At the LDA level, Sc2FeGa4Sn2 (I4/mmm) shows a volume of 17.8 Å³/atom.
According to MS-B86bl, Ta₅Sb (Cmmm, orthorhombic) has a volume of 18.2 Å³/atom.
According to PBEsol, cubic perovskite TlNiF₃ (-1% biaxial strain in the (110) plane) has a volume of 13.2 Å³/atom.
At the PBEsol level, Si₅CSn₄ (R3m, rhombohedral) (-1% biaxial strain in the (11-20) plane) shows a volume of 23.0 Å³/atom.
According to PBEsol, Nb₂Ni (Cmmm, orthorhombic) (Cmmm order) has a volume of 15.2 Å³/atom.
According to PBEsol, ordered Si₀.₅Sn₀.₅ (F4̄3m, cubic) has a volume of 26.9 Å³/atom.
According to PET-OMat-S (machine-learned potential), Ni₃GeS₄ (Pmm2, orthorhombic) has a volume of 17.1 Å³/atom.
According to r2SCAN, Pb₃Ge₂Sn (I4̄m2, tetragonal) has a volume of 34.0 Å³/atom.
According to HSE06, Zn4Te3S (Amm2) has a volume of 27.8 Å³/atom.
At the r²SCAN+rVV10 level, xenon (Fm3̄m, cubic) (at 4 GPa) shows a volume of 41.5 Å³/atom.
According to Stillinger-Weber (force field), HgZnSeTe (R3m, rhombohedral) has a volume of 28.2 Å³/atom.
According to GFN1-xTB (tight binding), ZrIr7 (Fm-3m) has a volume of 16.4 Å³/atom.
At the r2SCAN level, Cd₃Pb₂Se₃TeS (Cm, monoclinic) shows a volume of 32.9 Å³/atom.
At the AM05 level, FePt₂Zn (Pmmm, orthorhombic) (spins parallel) shows a volume of 13.7 Å³/atom.
According to PBEsol, BaCuAs (I4₁md, tetragonal) has a volume of 23.9 Å³/atom.
At the r2SCAN level, ordered In₀.₈Ga₀.₂Sb (R3̄m, rhombohedral) (at 2 GPa) shows a volume of 26.4 Å³/atom.